## FeCo2Si6 (space group P-3m1)
SevenNet-l3i5 (machine-learned potential) results
remark: without LO-TO splitting
maximum zone-center phonon frequency (no LO-TO splitting): 385 cm⁻¹

## In2V2O3S3 (space group C2), spins alternating (010) planes
GGA-PBE results
largest local spin magnetic moment μ$_{spin}$: 1.192 μB
energy relative to the ferromagnetically initialized configuration: 65.94 meV per V atom

## PtWSe4 (space group P3m1)
TPSS results
remark: doubtful
density of states within about 0.2 eV of the Fermi energy: 0.189 states/eV per atom

## Sr2ZrSnO6 (space group P4/mbm)
MACE-MPA-0 (machine-learned potential) results
cell volume per atom: 14.0 Å^3/atom

## ZrNF (space group F-43m)
rSCAN results
lowest zone-center optical phonon frequency (negative if imaginary): 258.9 cm⁻¹

## rutile TiO$_{2}$
HSE06 results
computed band gap E$_{g}$: 3.40 eV
measured: band gap 3.05 eV (rutile, 298 K)

## AgSbSSe (space group R3m, No. 160)
LAK results
computed direct gap E$_{g}$,dir: 1.106 eV

## Si$_{4}$GeSn$_{3}$ (space group Cm, No. 8), -3% biaxial strain parallel to (001)
SCAN results
density of states within about 0.2 eV of the Fermi energy: 0.139 states/eV per atom